[transition-state theory on r2SCAN+rVV10] α-quartz SiO2(10-10) with 7.6 vicinal silanols per nm², etch step (*O)3Si(OH) + HF(g) → (*O)2SiF(OH) + *OH (HF breaking the Si-O back bond), 1.31 nm² cell (remark: this method missed its lab check on barriers): common logarithm of the rate in s⁻¹ per empty site for crossing the barrier from the gas at 1 Torr and 250 °C = -10.3, common logarithm of the rate in s⁻¹ per empty site for crossing the barrier from the gas at 1 Torr and 600 °C = -5.3, log10 of the rate constant in s⁻¹ for reaction from the adsorbed state at 25 °C = -20.1, log10 of the rate constant in s⁻¹ for reaction from the adsorbed state at 250 °C = -6.2, log10 of the rate constant in s⁻¹ for reaction from the adsorbed state at 600 °C = 1.2
[transition-state theory on HSE06-D3(BJ)//r2SCAN+rVV10 with a ωB97M-V cluster correction] Si(110), with one H on each top Si atom, etch step (*Si)(*SiH)2Si• + CH3Cl(g) → (*Si)(*SiH)2SiCl + CH3(g) (the dangling bond taking Cl from CH3Cl), 1.25 nm² cell (remark: r2SCAN+rVV10 missed its lab check on barriers; semilocal DFT tends to lower or remove radicals' barriers): common logarithm of the rate in s⁻¹ per empty site for crossing the barrier from the gas at 1 Torr and 25 °C = -2.8, common logarithm of the rate in s⁻¹ per empty site for crossing the barrier from the gas at 1 Torr and 250 °C = -0.2, common logarithm of the rate in s⁻¹ per empty site for crossing the barrier from the gas at 1 Torr and 600 °C = 1.4, log10 of the rate constant in s⁻¹ for reaction from the adsorbed state at 25 °C = 3.5, log10 of the rate constant in s⁻¹ for reaction from the adsorbed state at 250 °C = 7.3
[transition-state theory on r2SCAN+rVV10] H-covered Ge(110), reaction Si2Cl6(g) + H* → SiCl3* + SiHCl3(g) (exchange with a surface group; the two bonds swap partners) at a surface Ge atom, 1.36 nm² cell (remark: not checked against measurements): lg(r/s⁻¹) per free surface site, gas → TS, 1 Torr, 300 °C = -18.7, lg(r/s⁻¹) per free surface site, gas → TS, 1 Torr, 400 °C = -15.8, lg(r/s⁻¹) per free surface site, gas → TS, 1 Torr, 500 °C = -13.7, log10 of the rate constant in s⁻¹ from the adsorbed state at 300 °C = -9.2, log10 of the rate constant in s⁻¹ from the adsorbed state at 400 °C = -6.1, log10 of the rate constant in s⁻¹ from the adsorbed state at 500 °C = -3.7